compound, space group, method, max. atomic spin moment m_s [Bohr magnetons]
FeNa4O3, Cc, LDA+U, 3.678